Calculated properties

Formula  Space group  Case  Method  Remark  Surface energy γ [J m⁻²]  measured
InMnI3  C2/m  (110) surface, 8.5 Å film  r2SCAN  not the ground state; doubtful: it includes the strain energy of another functional's geometry  0.1  -
(100)-oriented RuIr5 surface  Cmmm, No. 65  t_film = 5.7 Å  r2SCAN  -  3.2  -
MgNiIn  Pnma  (010) surface, 8.6 Å film  rev-vdW-DF2  doubtful: it includes the strain energy of another functional's geometry  1.1  -
roterbärite (CuPdBiSe3)  -  (010) face, t_film = 11.9 Å  PET-MAD-S 1.6 (machine-learned potential)  -  0.5  -
iron difluoride (FeF2)  Pbcn, No. 60  (010) face, t_film = 11.5 Å  r2SCAN  not the ground state; doubtful: the run may have ended in a false, metastable or unconverged electronic or spin state  0.6  -
InGa3BP5  R3m  (11-20) surface, 7.6 Å film  PET-MAD-S 1.6+D3(BJ) (machine-learned potential)  -  0.8  -
(100)-oriented MnAu3 surface  I4/mmm, No. 139  t_film = 6.0 Å  PET-OMat-S (machine-learned potential)  -  1.0  -
(100)-oriented ScSeS surface  P-1, No. 2  t_film = 11.2 Å  r2SCAN+SOC  doubtful: it includes the strain energy of another functional's geometry  0.7  -
(110)-oriented WCrB2 surface  I4_1md, No. 109  t_film = 5.3 Å  r2SCAN  -  2.9  -
(100)-oriented Rb3AuSn4 surface  Pmmn, No. 59  t_film = 17.7 Å  MACE-MPA-0+D3(BJ) (machine-learned potential)  -  0.3  -
(100)-oriented Hf2TiMoSi2 surface  P2_1/m, No. 11  t_film = 13.8 Å  r2SCAN+SOC  doubtful: it includes the strain energy of another functional's geometry  2.6  -
PdNi2InSb  P3m1  (11-20) surface, 4.2 Å film  HSE06  doubtful: it includes the strain energy of another functional's geometry  1.1  -
RuO2  C2/m  (100) surface, 6.9 Å film  vdW-DF-cx  doubtful: it includes the strain energy of another functional's geometry  1.4  -
(110)-oriented CsK4H5 surface  C2/m, No. 12  t_film = 11.5 Å  r2SCAN  -  0.3  -
(10-11)-oriented W7Co6 surface  R-3m, No. 166  t_film = 12.2 Å  MACE-MPA-0 (machine-learned potential)  -  3.1  -
(110)-oriented Nb4RhPt3 surface  P4/mmm, No. 123  t_film = 9.9 Å  rev-vdW-DF2  doubtful: it includes the strain energy of another functional's geometry  2.8  -
(010)-oriented Pb4SSe3 surface  C2/m, No. 12  t_film = 8.6 Å  PBEsol  -  0.4  -
(010)-oriented AuCu4 surface  Immm, No. 71  t_film = 3.5 Å  LDA  -  2.2  Cu0.8Au0.2 (alloy): mean surface energy = 1.16 J/m² (1123 K)
(11-20)-oriented LaIrZn surface  P-6m2, No. 187  t_film = 4.3 Å  PBEsol  -  1.0  -
(010)-oriented Ta5Ru6Pt surface  Immm, No. 71  t_film = 10.2 Å  BEEF-vdW  doubtful: it includes the strain energy of another functional's geometry  2.5  -
(110)-oriented La2YNi surface  P4mm, No. 99  t_film = 7.4 Å  r2SCAN+rVV10  -  1.0  -
(11-20)-oriented BaMg2Au surface  R3m, No. 160  t_film = 4.8 Å  AM05  doubtful: it includes the strain energy of another functional's geometry  0.7  -
(010)-oriented BaAuSbTe3 surface  P2_1/m, No. 11  t_film = 4.4 Å  HSE06  -  0.2  -
(11-20)-oriented Sc4ZnC2Bi surface  P-6m2, No. 187  t_film = 5.0 Å  MACE-MPA-0 (machine-learned potential)  -  1.3  -